Simulation summary

| Compound | Symmetry | System | Functional | Remark | Result |
|---|---|---|---|---|---|
| the gas-phase protolysis SiF4 + CH3CH(CH3)OH → SiF3OCH(CH3)2 + HF | - | - | ωB97X-D3(BJ) | - | Si-O distance (new bond in the first product) 1.60 Å; Si-O Mayer bond order (new bond in the first product) 1.31; Hirshfeld charge on the Si in the first product 0.62 e; H-F distance (new bond in the second product) 0.93 Å; H-F Mayer bond order (new bond in the second product) 0.97 |
| sinoite (Si2N2O) | - | nitrogen–nitrogen complex (N_O–N_O), charge +1, spin 1/2, about Cs symmetry, nucleus: N with 1 N at 1.37 Å and 2 Si at 1.84 Å, part of the defect and with the most spin | DD-PBE0 on HSE06 geometries | - | isotropic ¹⁴N hyperfine coupling a 24.9 MHz; axial ¹⁴N hyperfine coupling b (A∥ = a + 2b) 27.2 MHz; quadrupole coupling eQVzz/h of ¹⁴N 3.62 MHz; net spin on the atom (in its Voronoi cell) 0.507 electrons |
| Ta | #229 | randomly distributed substitutional Zn on Ta sites, 6.0 per 100 lattice sites, atoms at rest, averaged over directions | LDA + Kubo-Greenwood on PBEsol geometries | - | residual resistivity 28.9 μΩ cm; residual resistivity per defect concentration 4.8 μΩ cm per % of sites |
| Mo | #229 | Ru-F complex (substitutional Ru and off-center substitutional F on two Mo sites), 108-site supercell, 3.75 Å apart, on lattice sites 4.46 Å apart, sharing 2 host neighbours, F beside 5 Mo | r2SCAN meta-GGA | this method missed its lab check on indium's pairs in Cu and Ag; may include binding to the vacancy beside F | binding energy (positive if they attract) 0.067 eV |
| hydrogenated amorphous silicon, with 10% H (modelled as H12Si108) | - | reaction Si-Si + CH3OH → Si-OCH3 + H-Si of one molecule with one Si-Si bond, at one 2.38 Å bond picked as typical, with the attacked Si bonded to 4 Si, and the leaving Si to 4 Si at angles of 96°, 110° and 131° to the bond | r2SCAN on r2SCAN+rVV10 geometries | the same calculation in r2SCAN+rVV10 missed its lab check on reaction energies; a learned potential made the glass; some cells of the glass have a lower form; the search may have missed a lower form | reaction energy (from the free gas and the empty glass, negative if favourable) 2.25 eV |
| Al3Ir | #194 | - | RPBE on rescaled r2SCAN geometries | not checked against measurements | bulk ballistic conductance per area at 300 K (along [1-210]) 0.259 ×10¹⁵ S/m² |
| P21/c monoclinic phase of ZrO2 with Sc dopants at 12.5% of cation sites and charge-neutralizing O vacancies at 3.12% of sites | - | clamped to the polar phase's (001) plane at 0% biaxial strain, in its own lowest orientation, one quasi-random Zr28Sc4O62 cell | DFT-LDA | not checked against measurements | mean static permittivity (at fixed strain) 18.4; static permittivity normal to the film (at fixed strain, with its long axis along the film's normal and its twofold axis in the film's plane) 16.1; mean optical permittivity 5.18; lowest principal static permittivity (at fixed strain) 15.8; middle principal static permittivity (at fixed strain) 19.3; highest principal static permittivity (at fixed strain) 20.0 |
| initial complex of AlHCl2 with BH3 on the gas-phase ligand-exchange pathway to AlH2Cl + BH2Cl | - | singlet | ωB97M-V//ωB97X-D3(BJ) | not checked against measurements | enthalpy at 298 K relative to the separated reactants -145.7 kJ/mol |
| non-crystalline In-Zn oxide of metal composition In:Zn = 2:1 | - | H atom (neighbours Zn at 1.73 Å (which has 4 O), In at 1.83 Å (4 O); nearest O at 2.24 and 2.63 Å) at an O vacancy with one H 2.6 Å away (charge 0; as H on metal; the missing O was bonded to 3 In and 1 Zn; the metals nearest to the vacant site are In at 1.8 Å, Zn at 1.9 Å, In at 2.2 Å, In at 2.7 Å and In at 3.4 Å) | HSE06 on r2SCAN geometries | not checked against measurements; a learned potential made the glass; the structure isn't a minimum in HSE06; it may ionize in a larger cell; this form is never the stable one in HSE06 | isotropic ¹H hyperfine coupling 38.1 MHz; principal ¹H hyperfine value (smallest in size) 36.8 MHz; principal ¹H hyperfine value (middle in size) 37.0 MHz; principal ¹H hyperfine value (largest in size) 40.7 MHz |
| HfZrO4 | #7 | lanthanum–yttrium complex (La_Hf–Y_Hf), polar orthorhombic phase, Hf and Zr in alternate (001) planes, charge -1, spin 1/2, about C1 symmetry, nucleus: Zr with 7 O at 2.04 to 2.30 Å, 4.04 Å from the atom with the most spin | PBEsol on HSE06 geometries | this charge is never the stable one; the isotropic part lacks core polarization | axial ⁹¹Zr hyperfine coupling b (A∥ = a + 2b) -5.81 MHz |
| Si on Hf's site near the interface of monoclinic HfO2(001) on amorphous SiO2 | - | 5.8 Å into the monoclinic HfO2 from interface 1, at a site bonded to 7 O, Fermi level at the VBM of monoclinic HfO2, against Si and hcp Hf | HSE06 hybrid DFT | one site in one model; a hybrid's energy for a metal is a doubtful reference; not checked against measurements | formation energy (charge 0) 4.55 eV; formation energy (charge -1) 9.48 eV; formation energy (charge -2) 14.42 eV |
| the reaction RhCl(CO)2* → Rh(CO)2* + Cl* on Al/Rh-terminated RhAl(110) precovered with 5.9 Cl per nm² | - | 1.01 nm² cell | harmonic transition-state theory on optB88-vdW//rev-vdW-DF2 | the same calculation in rev-vdW-DF2 missed its lab check on clean surfaces' barriers; the saddle has no imaginary mode on a rigid slab; may be too fast, as any rise to the separated fragments isn't counted | log10 of the reaction probability per collision from the gas (300 °C, if the layer doesn't block it) 0.0 |
| surface-fluorinated wurtzite ZnO(10-10), θ(F) = 11.9 nm⁻² | - | ligand transfer F* + Ga(NMe2)3 → NMe2* + GaF(NMe2)2, which hands NMe2 to a top Zn atom (originally bonded to 4 F and 1 O), 1.34 nm² cell | rev-vdW-DF2//r2SCAN+rVV10 | not checked against measurements; its electronic state is in doubt; the path was followed in a higher electronic state; the surface is metastable, as it has a lower form | reaction energy (from the separated reactants to the adsorbed products, before desorption) -1.28 eV; desorption energy of the gaseous product 0.49 eV |
| gaseous Si(NMe2)3(OEt) | - | name: tris(dimethylamino)(ethoxy)silane | binary-encounter-Bethe (BEB) theory on G0W0 levels//ωB97X-D3(BJ) | not checked against measurements | electron-impact ionization rate coefficient (Maxwellian electrons, kT = 2 eV) 1.1e-15 m³/s; electron-impact ionization rate coefficient (Maxwellian electrons, kT = 3 eV) 8e-15 m³/s; electron-impact ionization rate coefficient (Maxwellian electrons, kT = 5 eV) 4.9e-14 m³/s; electron-impact ionization rate coefficient (Maxwellian electrons, kT = 10 eV) 2.5e-13 m³/s |
| non-crystalline In-Ga oxide of metal composition In:Ga = 1:2 | - | O atom (neighbours Ga at 1.84 Å (which has 4 O), In at 2.10 Å (6 O), In at 2.16 Å (5 O); 2.51 Å from the defect) at interstitial H (charge -1; as H on metal; nearest metals In at 1.8 Å, In at 1.9 Å, Ga at 2.6 Å, Ga at 3.0 Å and Ga at 3.1 Å) | r2SCAN ΔSCF | not checked against measurements; a learned potential made the glass; usually not the lowest form at this charge; includes a lasting rearrangement of the glass; without the cell's charged background, about 0.2 eV higher per unit of positive charge | core-level O 1s binding-energy shift (relative to its element's mean in the defect-free film) -0.32 eV |
| amorphous In-Ga oxide (In:Ga = 3:1) | - | O atom (neighbours Ga at 1.84 Å (which has 4 O), In at 2.16 Å (6 O), In at 2.18 Å (6 O), In at 2.52 Å (6 O)), defect-free, quenched sample 5 | r2SCAN meta-GGA | not checked against measurements; a learned potential made the glass | initial-state O 1s binding-energy shift (relative to its element's mean in the defect-free film) 0.47 eV |